Simulation summary

Formula & Symmetry & Functional & Result & observed \\
\hline
VNbZr$_2$Si$_2$ & P-4m2 & r²SCAN & theoretical density 6.14 g/cc; decomposition energy (negative if stable) 6 meV per atom; atomisation energy per atom 6.11 eV per atom; N(E$_F$) 0.33 per eV per atom & - \\
Bi$_2$La$_4$O$_9$ & P1 & r²SCAN & theoretical density 6.22 g/cc; decomposition energy (negative if stable) 96 meV per atom; atomisation energy per atom 5.88 eV per atom & - \\
Ca3MgTe2Se2 & Pmm2 & r²SCAN & theoretical density 4.17 g/cc; decomposition energy (negative if stable) 60 meV per atom; atomisation energy per atom 4.05 eV per atom & - \\
Sc6Nb2C7 & P4332 & r²SCAN & theoretical density 4.51 g/cc; decomposition energy (negative if stable) 44 meV per atom; atomisation energy per atom 6.68 eV per atom; N(E$_F$) 0.06 per eV per atom & - \\
Zn$_3$Ni$_5$B$_2$ & P4/mbm & r²SCAN & theoretical density 8.22 g/cc; decomposition energy (negative if stable) 49 meV per atom; atomisation energy per atom 4.24 eV per atom; N(E$_F$) 0.48 per eV per atom & - \\
MgK$_2$SiS$_4$ & I-42m & r²SCAN+rVV10 & theoretical density 2.35 g/cc; decomposition energy (negative if stable) 25 meV per atom; atomisation energy per atom 3.97 eV per atom & - \\
Nb$_2$Mg$_3$O$_8$ & P2$_1$/c & r²SCAN & theoretical density 3.47 g/cc; atomisation energy per atom 6.02 eV per atom & - \\
Zr2WRu5B2 & P4/mbm & r²SCAN & theoretical density 10.89 g/cc; atomisation energy per atom 6.94 eV per atom; N(E$_F$) 0.218 per eV per atom & - \\
W$_4$Ba$_5$O$_{15}$ & R-3m & r²SCAN+rVV10 & theoretical density 8.06 g/cc; decomposition energy (negative if stable) 91 meV per atom; atomisation energy per atom 6.45 eV per atom; N(E$_F$) 0.17 per eV per atom & - \\
InAgI$_2$ & I4/mcm & r²SCAN+rVV10 & theoretical density 6.09 g/cc; decomposition energy (negative if stable) 52 meV per atom; atomisation energy per atom 2.57 eV per atom & - \\
3R-MoSe$_2$ & R3m & r²SCAN+rVV10 & theoretical density 6.79 g/cc; decomposition energy (negative if stable) -238 meV per atom; atomisation energy per atom 4.53 eV per atom & MoSe2 (P63/mmc): cohesive energy = 4.55 eV per atom (heats of formation); MoSe2 (hexagonal, P63/mmc): density = 6.9806 g/cm³ (single crystal) \\
Ru$_3$Pb$_3$O$_{10}$ & P23 & r²SCAN & theoretical density 8.54 g/cc; decomposition energy (negative if stable) 54 meV per atom; atomisation energy per atom 4.68 eV per atom; N(E$_F$) 0.10 per eV per atom & - \\
ZnPdBa & P6$_3$/mmc & GGA-PBEsol & theoretical density 6.71 g/cc; decomposition energy (negative if stable) 8 meV per atom; N(E$_F$) 0.48 per eV per atom & - \\
Cu$_3$Li & P6$_3$/mmc & GGA-PBEsol & theoretical density 7.20 g/cc; decomposition energy (negative if stable) 14 meV per atom; N(E$_F$) 0.25 per eV per atom & - \\
V$_3$HfNiNa$_3$O$_{12}$ & Ia-3 & r²SCAN & theoretical density 4.44 g/cc; decomposition energy (negative if stable) -19 meV per atom; atomisation energy per atom 5.70 eV per atom & - \\
Co$_3$Lu$_2$O$_7$ & Pnnm & r²SCAN & theoretical density 7.64 g/cc; decomposition energy (negative if stable) 143 meV per atom; atomisation energy per atom 5.82 eV per atom & - \\
In$_2$ZnGeN$_4$ & Pmn2$_1$ & r²SCAN & theoretical density 6.57 g/cc; decomposition energy (negative if stable) 21 meV per atom; atomisation energy per atom 3.84 eV per atom & - \\
CaLaMgTaO6 & Pc & r²SCAN & theoretical density 6.47 g/cc; decomposition energy (negative if stable) -23 meV per atom; atomisation energy per atom 6.67 eV per atom & - \\
L12 NiAu3 & Pm-3m & r²SCAN & theoretical density 17.08 g/cc; decomposition energy (negative if stable) 115 meV per atom; atomisation energy per atom 3.62 eV per atom; N(E$_F$) 0.67 per eV per atom & - \\
Li2BaSrGa2N4 & P21/c & r²SCAN+rVV10 & theoretical density 5.20 g/cc; decomposition energy (negative if stable) 39 meV per atom; atomisation energy per atom 4.01 eV per atom & - \\
GeMoO$_6$P & P2$_1$/c & r²SCAN+U+rVV10 & theoretical density 4.38 g/cc; decomposition energy (negative if stable) 79 meV per atom & - \\
CrAl$_{16}$Pb$_7$Se$_{16}$S$_{16}$ & P2 & HSEsol & theoretical density 4.62 g/cc; decomposition energy (negative if stable) 32 meV per atom & - \\
NbNi6Al & P63/mmc & r²SCAN & theoretical density 8.55 g/cc; decomposition energy (negative if stable) 8 meV per atom; atomisation energy per atom 5.11 eV per atom; N(E$_F$) 0.18 per eV per atom & - \\
Mg$_{4}$Ag$_{11}$Be intermetallic & #38 & r²SCAN & theoretical density 7.88 g/cc; decomposition energy (negative if stable) 58 meV per atom; atomisation energy per atom 2.71 eV per atom; N(E$_F$) 0.25 per eV per atom & - \\
Al$_4$Ga$_2$AuCu$_5$O$_{12}$ & P2/m & r²SCAN & theoretical density 6.34 g/cc; decomposition energy (negative if stable) 37 meV per atom; atomisation energy per atom 5.20 eV per atom & - \\
Ga$_{35}$ZnN$_{36}$ & P3m1 & r²SCAN & theoretical density 6.10 g/cc; atomisation energy per atom 4.41 eV per atom; N(E$_F$) 0.139 per eV per atom & - \\
ZrSc$_8$N$_9$ & I4/mmm & r²SCAN & theoretical density 4.66 g/cc; decomposition energy (negative if stable) -4 meV per atom; atomisation energy per atom 6.68 eV per atom; N(E$_F$) 0.10 per eV per atom & - \\
Ti$_6$Mg$_2$Ba$_2$Li$_6$O$_{19}$ & R-3 & r²SCAN+U & theoretical density 4.10 g/cc; decomposition energy (negative if stable) 100 meV per atom & - \\
Sr3BeIn8I32 & Cm & optB86b-vdW & theoretical density 4.54 g/cc; decomposition energy (negative if stable) 54 meV per atom & - \\
GdSr$_3$B$_3$N$_6$ & R-3m & r²SCAN & theoretical density 4.16 g/cc; decomposition energy (negative if stable) 105 meV per atom; atomisation energy per atom 5.64 eV per atom & - \\
SrCaBN2F & R3m & r²SCAN & theoretical density 3.15 g/cc; decomposition energy (negative if stable) 116 meV per atom; atomisation energy per atom 5.38 eV per atom & - \\
ZnY$_3$PO$_3$F$_2$ & R-3m & r²SCAN & theoretical density 5.17 g/cc; decomposition energy (negative if stable) 2 meV per atom; atomisation energy per atom 6.11 eV per atom & - \\